DFT results

monoclinic LiMnO2 (C2/m)
functional: r2SCAN+U
density: 4.22 g/cm³
energy above competing phases: 15 meV/atom
measured: LiMnO2 (orthorhombic, Pmmn): density 4.2 g/cm³

CaCu2SiS4 (No. 7)
functional: r²SCAN
volume: 20.1 Å³ per atom

LaPaO4 (No. 141)
functional: r²SCAN
formation energy: -3.95 eV per atom

PbNiPdF6 (No. 7)
functional: r2SCAN+U
computed least direct gap: 2.27 eV